- Cd6MgHg5S6Te6 [P31m]: PBEsol+D3(BJ) (remark: doubtful: it includes the strain energy of another functional's geometry) formation energy referenced to the P3m1 phases of CdHgSTe and CdMgSTe 17.65 meV per atom